We ran r2SCAN+rVV10 on r2SCAN geometries on one Zn interstitial in phosphorus-doped silica glass with one P per eight Si (charge 0, mean over cells) (remark: not checked against measurements; the glass is a bond-switching model) and found that its migration barrier over 10 Å from the lowest-energy site is 1.77 eV.
We ran r2SCAN with a full core hole on an O atom (neighbours Ga at 1.85 Å (which has 5 O), Ga at 1.94 Å (5 O), In at 2.14 Å (6 O)) in amorphous In-Ga oxide (In:Ga = 1:2) (defect-free, quenched sample 3, 1 eV broadening, energy scale calibrated to ZnO's measured peak) (remark: not checked against measurements; a learned potential made the glass) and found that its peak absorption cross section at the oxygen K edge (1st peak out of 3) is 1.13 Mb, its cross section at the 2nd of 3 maxima in the O K-edge NEXAFS is 0.76 Mb and its oxygen K-edge X-ray absorption cross section at peak 3 of 3 is 0.53 Mb.
We ran PBEsol ΔSCF on r2SCAN+rVV10 geometries on a C atom (bonded to H, 2 C and Ru; C-C 1.41 to 1.43 Å, C-Ru 2.27 Å; one of 5 alike) of intact adsorbed RuCp2 on clean Rh(111) surface (coverage 1.01 per nm²) (remark: its lab check passed, but had no case like this; partly dissociated, with a bond stretched by over 18%; at best metastable, as a reacted form is lower) and found that its binding energy of the C 1s photoemission line (zero at the Fermi level, calibrated using one measured line) is 284.54 eV.
We ran RPBE on r2SCAN geometries on migration of the Zn interstitial in Nb (niobium metal) (Im-3m) (remark: not checked against measurements) and found that its transition-state solution energy of Zn, highest saddle, vs. elemental bulk Zn is 3.14 eV.
We ran rev-vdW-DF2 on the reaction Ru(EtCp)(dmpd)* → Ru(EtCp)* + dmpd* on Ru(0001) precovered with 7.5 NH per nm² (1.59 nm² cell, dmpd: 2,4-dimethylpentadienyl) (remark: the layer has a lower arrangement that the search missed; DFT didn't follow the whole path) and found that its length of the breaking Ru-C bond in the transition state is 2.19 Å, its absolute value of the transition-state imaginary frequency, frozen slab is 95 cm⁻¹, its net Bader charge on the adsorbate in the activated complex is -0.15 e and its ΔE_ZPE‡ for the forward reaction is -0.06 eV.
We ran r2SCAN+rVV10 on polar orthorhombic (Pca21) ZrO2 with Si on 3.12% of the cation sites and Ce on 3.12% of the cation sites (stress-free, one quasi-random Zr30SiCeO64 cell, uniform polarization reversal through the tetragonal structure) (remark: not checked against measurements) and found that its energy of the polarization-reversed state with respect to the starting state, for a fixed dopant arrangement is -10.8 meV per formula unit and its spontaneous polarization P_s (half the switched charge along c) is 40.9 μC cm⁻².
When a near-interface Ge dangling bond with three Ge back-bonds at HfO2/Ge(001) (0.7 Å into the Ge from interface 2, the lower (001) face of Ge against HfO2, total charge 0, reaction: Ge• + HCl → Ge-Cl + H) is calculated with DFT-r2SCAN (remark: one path at one site in one model; not checked against measurements), the reaction energy referenced to isolated reactants, with the products fully separated is 0.84 eV.
When the gas-phase abstraction Cu(P(CH3)3)(acac) + NH2 → Cu(P(CH2)(CH3)2)(acac) + NH3 (acac: acetylacetonate) is calculated with ωB97X-D3(BJ), the reaction entropy ΔS_r (298 K, 1 bar) is -5.4 J/(mol K) and the ZPE contribution to the enthalpy of reaction is 6.4 kJ/mol.
When vanadium on a lattice site in cubic diamond (carbon) (charge -1, spin 1, about Td symmetry, nucleus: C with 3 C at 1.49 Å and 1 V at 1.82 Å, 1.82 Å from the atom with the most spin, mean of 4 alike) is calculated with PBEsol on HSE06 geometries, the A_iso(¹³C) is -11.0 MHz, the b(¹³C) (where A∥ = a + 2b) is 0.60 MHz and the atomic spin population (Voronoi partitioning) is 0.021 electrons.
We ran DFT-HSE06 on the H interstitial at SiO2/polar Al0.25Ga0.75N interfaces (1.5 Å into the amorphous SiO2 from interface 1, the metal face, (0001), of Al0.25Ga0.75N against SiO2, bonded to 1 O at charge +1, bonded to 1 Ga at charge -1) (remark: one site in one model; the H stays a proton, with its electrons on the stack's own atoms) and found that its net spin magnetic moment in charge state 0 is 1 μB, its d(H–O), shortest bond of the H atom, q = 0 is 0.965 Å, its Q(H) from IAO analysis, charge state 0 is 0.44 e and its largest atomic Hirshfeld spin population, on Ga, charge state 0 is 0.53 μB.
When Bi on Ge's site next to a vacancy of Ge in diamond-cubic Ge (Fd-3m) (at the measured lattice, charge 0, spin 1/2, about Cs symmetry, nucleus: Ge with 4 Ge at 2.45 to 2.48 Å, 4.2 Å from the atom with the most spin, mean of 2 alike) is calculated with PBEsol on HSE06 geometries (remark: probably depends on the cell's size; sensitive to the k-mesh), the atomic spin population (Voronoi partitioning) is 0.018 electrons.
We ran PBEsol on HSE06 geometries on Mg on Si's site next to vanadium (V, which isn't a vacancy) on Si's site in 4H-SiC (P63mc) (4H polytype, charge +1, spin 1, on the hexagonal site of Si and the quasi-cubic site of Si, about Cs symmetry, nucleus: Si with 4 C at 1.85 to 1.88 Å, 1.85 Å from the atom with the most spin, mean of 2 alike) and found that its atomic spin population (Voronoi partitioning) is 0.008 electrons.
When an O atom (bonded to 3 Ga; 3.01 Å from the defect) at an O vacancy (charge 0; the missing O was bonded to 2 Ga and 1 Zn; nearest metals Ga at 1.6 Å, Ga at 1.6 Å, Zn at 2.3 Å, Ga at 2.9 Å and Ga at 3.2 Å) in amorphous Ga-Zn-O with Ga:Zn = 5:1 is calculated with LAK on r2SCAN geometries (remark: such values missed their lab check; a learned potential made the glass), the C_Q(¹⁷O) is 5.14 MHz.
When a Ti–H defect pair (Ti(Mg)–H(i)) in MgO (magnesia) (charge 0, spin 1/2, about Cs symmetry, nucleus: O with 6 Mg at 2.03 to 2.19 Å and 1 H at 2.04 Å, 3.65 Å from the atom with the most spin) is calculated with r2SCAN on HSE06 geometries (remark: in a test radical the isotropic part was over 25% off the all-electron value), the Fermi contact hyperfine coupling a_iso of ¹⁷O is 6.75 MHz and the uniaxial hyperfine constant b of the oxygen-17 nucleus (A∥ = a + 2b) is 1.05 MHz.
We ran DFT-r2SCAN on the oxygen vacancy with an added fluorine atom near the interface of orthorhombic Hf0.5Zr0.5O2(100) deposited on amorphous SiO2 (5.7 Å into the amorphous SiO2 from interface 1) (remark: one site in one model; not checked against measurements) and found that its binding energy (positive if bound) relative to interstitial F 5.9 Å into the amorphous SiO2 (Fermi level at the CBM of orthorhombic Hf0.5Zr0.5O2) is 0.24 eV.
We ran DFT-r2SCAN on an In atom (bonded to 5 O; to 6 O without the defect; 2.65 Å from the defect) at an O vacancy (charge 0; the missing O was bonded to 2 In and 2 Ga; nearest metals Ga at 1.6 Å, Ga at 1.7 Å, In at 2.6 Å, In at 2.8 Å and Ga at 3.4 Å) in amorphous In-Ga oxide (In:Ga = 2:1) (remark: not checked against measurements; a learned potential made the glass; includes a lasting rearrangement of the glass; with the core hole its sign may differ) and found that its initial-state ΔBE(In 1s) vs. the In mean in the defect-free film is 0.34 eV and its initial-state In 1s core-level shift (CLS) from the same atom's binding energy in the pristine structure is 0.08 eV.
When a freestanding NW (wire axis ∥ [100], D = 0.81 nm) of Ni2Si (dinickel silicide) (Pnma) (24 atoms per repeat, as Ni16Si8) is calculated with RPBE on rescaled r2SCAN geometries (remark: not checked against measurements; partly reconstructed from the ideal cut), the excess energy with respect to bulk at 0 K is 0.638 eV per atom and the (E − E_bulk)/A at 0 K (A the nominal surface area) is 1.87 J m-2.
We ran HISS on Ta replacing Zr (Ta(Zr)) in monoclinic zirconium oxide (P21/c) (net spin 0 μB at charge +1 and 1 μB at charge 0) (remark: such barriers missed their lab check, and real ones can be far lower) and found that its ΔE_b for e⁻ capture (Marcus), initial charge state +1 is 0.00 eV.
When interstitial B at the Σ9 (221)[1-10] symmetric tilt grain boundary in fluorite CoSi2 (one solute atom per 1.27 nm²) is calculated with RPBE (remark: not checked against measurements; it's nearly two separate defects in one place), the segregation energy from its most stable form, which pushes one Co off its site into an interstice, in bulk CoSi2 (negative if bound) (most stable site) is -0.07 eV.
When gaseous HfFCl3 (name: trichlorofluorohafnium) is calculated with binary-encounter-Bethe (BEB) theory on G0W0 levels//ωB97X-D3(BJ) (remark: not checked against measurements), the electron-impact TICS at 15 eV is 1.41 Å², the electron-impact TICS at 20 eV is 4.99 Å², the electron-impact TICS at 30 eV is 9.77 Å², the electron-impact TICS at 50 eV is 13.6 Å², the electron-impact TICS at 70 eV is 14.5 Å² and the electron-impact TICS at 100 eV is 14.2 Å².
We ran r2SCAN+rVV10 on a shorted MIM capacitor with a wurtzite Al0.67Sc0.33N(0001) dielectric and Pd(001) electrodes (8 cation planes thick, ordered alloy with zigzag chains of the rarer cation, fcc Pd strained to fit the film, abrupt single-domain model) (remark: not checked against measurements; the electrode is strained by up to 6.7%; an electrode reconstructed) and found that its zero-field P_z of the mid-film structure (layered hexagonal reference) is 102.2 μC cm⁻², its electric flux density D at mid-thickness of the film is 100.6 μC cm⁻² and its out-of-plane strain at the film center relative to bulk with the same in-plane lattice parameters is -0.3 %.
When the gas-phase protolysis WBr5 + PH3 → W(PH2)Br4 + HBr is calculated with ωB97X-D3(BJ), the bond length r(W–Br) (reactant 1, reacting bond) is 2.39 Å, the Mayer bond index for the W-Br bond that reacts in the first reactant is 1.20, the Hirshfeld stockholder charge of the first reactant's tungsten atom is 0.39 e, the reacting H-P bond distance in reactant 2 is 1.42 Å and the Mayer bond order of the reacting H-P bond in the second reactant is 0.98.
We ran r2SCAN+rVV10 on the etch step SF4(g) → F (on 2 Zn) + SF3 (on 1 O) (SF4 breaking its S-F bond) on bare (10-10) surface of wurtzite ZnO (1.34 nm² cell) (remark: not checked against measurements) and found that its E_rxn (product minus isolated reactants) is -1.48 eV.
When an O atom (bonded to 1 In and 3 Ga at 1.94 to 2.25 Å) in amorphous In-Ga-O with In:Ga = 1:1 (defect-free, quenched sample 8) is calculated with r2SCAN with semicore states (remark: such values missed their lab check; a learned potential made the glass), the C_Q(¹⁷O) is 4.34 MHz.